Computed values

ordered Ga0.25Al0.75P (P-43m), manganese atom occupying an aluminum lattice site (MnAl), alloy with an ordered atomic arrangement
functional: r2SCAN with HSE06 band edges
remark: this method missed its lab check
highest stable defect charge state: 1 e
q_min (lowest stable charge state): -1 e

the aqueous conversion of [Ag(C3H3O4)(H2O)2] (distorted T-shaped, singlet, ligand bound by 1 carboxyl O, protonated at carboxyl O) to [Ag(C3H3O4)(H2O)] (linear, singlet, ligand bound by 1 carboxyl O, protonated at carboxyl O), balanced by liquid water; ligand, in any protonation state: malonate
functional: ωB97M-V/SMD//B3LYP-D4 with no outer waters
remark: not checked against measurements
standard ΔG at 25 °C: -1.4 kJ/mol

copper (Fm-3m), atomic B_ads on the (111) face, unreconstructed, B step (close-packed, triangular microfacet), vicinal (332), terrace width 11.7 Å, 1 B per 7.6 Å of step, B at the step bonded to 1 step-foot, 2 step-edge and 2 terrace Cu
functional: GGA-PBEsol
remark: not checked against measurements
relative energy ΔE with respect to the most favorable terrace site: -0.91 eV

monoclinic ZrO2 (P21/c), interstitial Zr, net spin 1 μB at charge +3 and 0 μB at charge +2
functional: r²SCAN
remark: such values missed their lab check
lattice relaxation energy in charge state +3, starting from the relaxed structure of charge state +2: 0.74 eV
SHR in charge state +3, from the geometry of charge state +2: 19
effective vibrational energy ħΩ of the charge +3 state along the +3/+2 configuration coordinate: 30 meV
lattice relaxation energy in charge state +2, starting from the relaxed structure of charge state +3: 0.65 eV
SHR in charge state +2, from the geometry of charge state +3: 17
effective vibrational energy ħΩ of the charge +2 state along the +3/+2 configuration coordinate: 28 meV

uncovered (0001) face of cobalt, O atom (bonded to 2 H, and to Co of the surface) of intact adsorbed H2O, adsorbed at an areal density of 1.19/nm²
functional: r2SCAN+rVV10
length of the O–H bond: 0.97 Å
O–Co bond length to the surface: 2.17 Å
vertical offset Δz from the highest non-H atom of the pre-adsorption surface: 2.3 Å

W at the Σ9 (114)[1-10] symmetric tilt grain boundary in fcc Ir, substitutional solute on the Ir site, 0.8 atoms nm⁻²
functional: r2SCAN + Landauer transport
remark: this method missed its lab check on pure metals' clean boundaries; a lower structure may exist; may not be converged
solute-induced increase in specific grain boundary resistance: 0.047 fΩ m²
specific resistance: 0.597 fΩ m²
average reflection probability R: 54.9 %
G/A (Landauer): 0.9207 ×10¹⁵ S/m²

one HCl molecule on free-standing monolayer 1H-MoS2 with a hole of one ring (three Mo and three S columns), dissociated and chemisorbed
functional: r2SCAN+rVV10
remark: one such state, which may not be the lowest
maximum displacement of the membrane atoms: 0.41 Å
net magnetic moment: 2 μ_B

interstitial Ta atom in amorphous hydrogenated silicon nitride, a-SiN:H, containing 20 at.% H, mean of per-cell minimum-energy sites
functional: r2SCAN+rVV10 on r2SCAN geometries
remark: not checked against measurements; the glass is a bond-switching model; the guest binds to a flaw of the glass in some cells
(4+/2+) thermodynamic transition level above the valence band edge: 0.53 eV

isolated h-BN monolayer, one impact of a neutral 5 eV Cl atom, incident along the normal, aimed at a point 0.1 Å from the highest B atom, on a line that passes 0.10 Å from B at the top and 1.38 Å from N at the top, slab at 0 K, at the moment of the greatest force on the projectile
functional: r2SCAN molecular dynamics
remark: one trajectory, not a mean
force experienced by the projectile: 13.6 eV/Å
d(projectile–nearest B): 1.57 Å
signed depth of the projectile from the uppermost host atom (positive downward): -1.60 Å
Ek(projectile): 0.79 eV

a bilayer of WSSe (S-W-Se from the bottom) on WSSe (Se-W-S from the bottom) in AbA BcB stacking, under a vertical pressure of 8 GPa, sites lettered from the bottom, anions in capitals
functional: rev-vdW-DF2 with spin-orbit coupling
remark: not checked against measurements
zone-center VBM energy with the top-side vacuum level set to zero: -4.376 eV
contribution of layer 1 from the bottom to the valence band maximum: 45 %
contribution of layer 2 from the bottom to the valence band maximum: 55 %
vacuum-aligned CBM at fractional position 0.55 along Γ→K (top-side vacuum reference): -3.846 eV
layer 1 character of the conduction-band minimum (bottom layer = 1): 75 %
layer 2 character of the conduction-band minimum (bottom layer = 1): 25 %

IGZO (P2/m), complex formed by a lithium atom occupying a zinc lattice site and a silicon atom occupying a gallium lattice site (LiZn–SiGa), ordered cations, spin moment of 1 μB in the +1 charge state and 0 μB in the 0 charge state
functional: DD-r2SCAN
configuration-coordinate difference ΔQ between the q = +1 and q = 0 equilibrium geometries: 4.27 amu^½ Å
maximum displacement of any atom between the q = +1 and q = 0 geometries: 0.34 Å

zincite (zinc(II) oxide), complex formed by a sulfur atom occupying an oxygen lattice site and a vacancy on the oxygen sublattice (SO–VO), spin magnetic moments of 1 and 0 μB in charge states +1 and 0, respectively
functional: DD-r2SCAN
remark: one charge is never the lowest (negative U)
(+/0) thermodynamic transition level above the valence band edge: 1.94 eV
(+/0) thermodynamic transition level below the conduction band edge: 1.41 eV

SiO2 on Si0.5Ge0.5(001) strained to the silicon lattice, Si dangling bond (backed by two Si and one Ge, a centre of the Pb family) near the interface, 0.9 Å into the Si0.5Ge0.5 from interface 1, total charge 0, reaction: Si-H → bare Si + H in a nearby bond
functional: RPBE
remark: one path at one site in one model; more than one step, with one saddle converged; the same calculation in HSE06 missed its lab check
forward energy barrier: 2.31 eV

(001)-oriented polar orthorhombic Hf0.5Zr0.5O2 film (space group Pca2_1) between two short-circuited RuAl(110) electrodes, 8 cation planes thick, ordered alloy, CsCl-type RuAl strained to fit the film, abrupt single-domain model, polarization counted from cubic fluorite, with 1/2 N added for each outermost cation at its top interface, polarized toward the top interface, at the interface that the polarization points toward
functional: r2SCAN+rVV10
remark: not checked against measurements
film–electrode spacing, measured from the outermost cations to the first electrode plane: 2.60 Å
corrugation of the electrode plane nearest the film: 0.54 Å
Bader charge per unit area of the electrode half nearer the interface: 6.42 e/nm²
mean N Bader charge (outermost N sites of the film): -1.60 e
mean O Bader charge (outermost O sites of the film): -1.39 e
signed distance from the film's outermost cation plane to its outermost nitrogen atom (outward positive): 1.45 Å

α-cristobalite SiO2(101) with 4.9 single silanols per nm², band of the O-H stretch of OH bonded to Si (one mode per cell) at the reacting site after the step O-H* + SiH2I2 → O-SiH2I* + HI, 1.6 nm² cell
functional: r2SCAN+rVV10
remark: such values missed their lab check in r2SCAN+rVV10; the product may have lower forms
vibrational frequency in the harmonic approximation: 3839 1/cm
anharmonic frequency (Morse estimate): 3654 1/cm
ω_harm (D in place of H): 2796 1/cm

ordered Mg0.25Zn0.75Se (P-43m), boron atom occupying a selenium lattice site (BSe), alloy with an ordered atomic arrangement
functional: r²SCAN
remark: this charge state isn't settled
nearest-neighbour B–Zn distance, charge state -1: 2.05 Å
off-centre displacement of the B atom at charge -1: 0.28 Å
nearest-neighbour B–Zn distance, charge state -2: 2.02 Å
off-centre displacement of the B atom at charge -2: 0.13 Å

Ge dangling bond (backed by two Ge and one Si) with P in place of the Ge near the interface of SiO2 on relaxed Si0.25Ge0.75(001), 0.5 Å from interface 2 on the Si0.25Ge0.75 side
functional: HSE
remark: one site in one model
total spin magnetisation in charge state 0: 0.00 μ_B
shortest bond length of the P atom, to Si, charge state 0: 2.241 Å
IAO atomic charge of P for the defect in charge state 0: -0.24 e

the gas-phase oxidative addition RhCp + HBr → RhHCpBr
functional: collision theory for hard spheres 5 Å across
remark: not checked against measurements; no saddle was found, and the real rate may be far lower; needs a change of spin, so may be far slower; may be far slower at low pressure
log10 of the upper-bound rate coefficient in cm³/(molecule·s) at the high-pressure limit (HPL) for the singlet route at 100 °C: -9.5
log10 of the upper-bound rate coefficient in cm³/(molecule·s) at the high-pressure limit (HPL) for the singlet route at 200 °C: -9.5
log10 of the upper-bound rate coefficient in cm³/(molecule·s) at the high-pressure limit (HPL) for the singlet route at 300 °C: -9.4
log10 of the upper-bound rate coefficient in cm³/(molecule·s) at the high-pressure limit (HPL) for the singlet route at 400 °C: -9.4

bare (100)-oriented TiC surface, ordered monolayer of the amine C8H19N (R-NH2 → RNH2*, R = octyl), molecular coverage 5.36 nm⁻², 1 per periodic cell
functional: rev-vdW-DF2
n(gauche) for the tail bonds: 0 per cell
mean count of surface attachment bonds: 1 per molecule
length of the bond between the molecule's nitrogen atom and the surface titanium atom: 2.36 Å

Au_6 cluster on a 1T-PtSe2 monolayer, no chemical reaction with the support
functional: rev-vdW-DF2
remark: the same calculation in r2SCAN+rVV10 missed its lab check; the flat form isn't level
relative energy of the upright or heaped isomer with respect to the flat-lying isomer: 0.03 eV

surface dissociation step Hf(NH3)Cl* + * → Hf(NH3)* + Cl* on Hf/N-terminated HfN(100)
functional: harmonic transition-state theory on RPBE//rev-vdW-DF2
200 °C forward rate constant, log10(k/s⁻¹): 5.1
300 °C forward rate constant, log10(k/s⁻¹): 6.3
400 °C forward rate constant, log10(k/s⁻¹): 7.2

m-hafnium dioxide, rhodium atom occupying a hafnium lattice site (RhHf), charge 0, spin 1/2, about C1 symmetry, nucleus: O with 1 Rh at 1.91 Å and 2 Hf at 2.09 to 2.16 Å, 1.91 Å from the atom with the most spin
functional: PBEsol on HSE06 geometries
isotropic part of the ¹⁷O hyperfine tensor: -5.46 MHz
¹⁷O anisotropic HFCC A_aniso (A∥ = A_iso + 2A_aniso): -19.7 MHz
CQ(¹⁷O): -5.26 MHz
local spin population from Voronoi analysis: 0.124 electrons

gas-phase insertion reaction of GeH2 with SiCl(CH3)3 giving CH3GeH2SiCl(CH3)CH3
functional: r2SCAN-D4//ωB97X-D3(BJ)
remark: the same calculation in ωB97M-V missed its lab check on activation energies
enthalpy of the singlet transition state relative to the separated reactants at 298 K: 51.4 kJ/mol

VN (P-6m2), Rh migration by the vacancy mechanism, on V's site, paired with a vacancy of V
functional: PBEsol on r2SCAN geometries
remark: not checked against measurements
Eb(solute–vacancy), with Eb > 0 for attraction: 0.73 eV

intermetallic Mo3Al (Pm-3n), Cr3Si-type phase, stretched in the [100] direction under uniaxial stress conditions
functional: r²SCAN
remark: this method missed its lab check; in r2SCAN an instability sets in before the peak
ideal tensile strength (first maximum of the true stress): 41.0 GPa
ideal strength normalized by Young's modulus: 0.104

Ta/Pt(111) (single adatom, 3% biaxial compression)
functional: RPBE
remark: the same calculation in r2SCAN+rVV10 missed its lab check on metal adatoms
atomic adsorption energy with respect to the isolated atom (negative means binding): -7.089 eV

amorphous mixed oxide of indium, gallium and zinc in the atomic proportions 1:4:1, Zn atom (bonded to 4 O; 2.74 Å from the defect) at interstitial H (charge -1; as H on metal; nearest metals Ga at 1.6 Å, Zn at 2.7 Å, Ga at 3.1 Å, Ga at 3.2 Å and Zn at 3.3 Å)
functional: r²SCAN
remark: not checked against measurements; a learned potential made the glass; usually not the lowest form at this charge; without the cell's charged background, about 0.2 eV higher per unit of positive charge; with the core hole its sign may differ
Zn 1s XPS binding energy shift (initial-state approximation) referenced to the mean of all Zn sites in the defect-free film: -0.04 eV
Zn 1s binding energy shift without final-state effects, relative to the same atom in the absence of the defect: 0.02 eV

alpha-aluminium oxide (R-3c), oxygen divacancy (VO–VO), spin magnetic moments of 1 and 0 μB in charge states -1 and -2, respectively
functional: HSE
remark: such values missed their lab check
emission FWHM at 0 K for hole capture in charge state -2: 0.63 eV

Ru2Al3 (I4/mmm), Hf migration by the vacancy mechanism, starting from Hf on Ru's site and a vacancy of Ru, whose lowest pair has Hf moved to Al's site
functional: PBEsol on r2SCAN geometries
remark: not checked against measurements; the host rearranges differently round the pair and the lone vacancy
Eb(solute–vacancy), with Eb > 0 for attraction: 0.27 eV

aqueous cleavage of the Hf-O bond of Hf(OH)3-OZr(OH)3 (a cluster model of doped or mixed HfO2) by acid hydrolysis with H3O⁺, 3 additional explicit water molecules, 1 M etchant, hydrolysis
functional: PBE0-D3(BJ)/SMD//B3LYP-D4
remark: this method missed its lab check; includes the metal's uptake of water; the metal may hold too few waters; forms with a further bridge, which can be much lower, were left out
relative Gibbs energy of the pre-reactive complex (25 °C, separated reactants as zero): -97.2 kJ/mol
Gibbs free energy of activation for Hf–O bond cleavage at 25 °C relative to the separated reactants: -39.7 kJ/mol

gas-phase dissociative ionization e⁻ + Ni(OH)(dmap) → Ni(OH) + dmap⁺ (rearranged) + 2 e⁻, dmap: 1-dimethylamino-2-propoxo
functional: PBE0-D3(BJ)//ωB97X-D3(BJ)
remark: not checked against measurements
Eth (thermochemical, 0 K): 8.78 eV

ordered AlSb0.125As0.875 (F-43m), tellurium atom occupying an arsenic lattice site (TeAs), ordered alloy, 24g site, 4 Al neighbours at a mean 2.47 Å
functional: r2SCAN with HSE06 band edges + a hydrogenic model with r2SCAN's band mass
remark: this method missed its lab check
(+/0) thermodynamic transition level above the valence band edge: 1.62 eV
(+/0) thermodynamic transition level below the conduction band edge: 0.03 eV